Calculated properties

Calculations on a Ta atom (bonded to 5 Cl, and to N of the surface) of intact adsorbed TaCl5 on bare (0001) β-Si<sub>3</sub>N<sub>4</sub> (coverage 0.67 per nm²) with r2SCAN on r2SCAN+rVV10 geometries (remark: the surface is metastable, as it has a lower form; partly dissociated, with a bond stretched by over 18%; less sure, as electrons probably drifted into a level that the hole pulls down) yield a Bader charge of Ta (with the core hole, counting its charge) of 2.08 e and an adsorbate's gain of Bader electrons with the core hole (which overstates the charge transfer) of 0.86.

With r2SCAN meta-GGA, we obtain for vacancy-mediated Ta diffusion in Nb<sub>2</sub>N (niobium subnitride) (P-31m, No. 162) (on Nb's site, paired with a vacancy of Nb) a Bader charge of Ta (at the transition state) of 0.85 e, a magnetic moment of Ta (at the transition state) of 0 μB, a relaxation volume (at the transition state) of -1.4 Å³, a shortest Ta-N distance (at the transition state) of 2.00 Å and a shortest Ta-Nb distance (at the transition state) of 2.59 Å.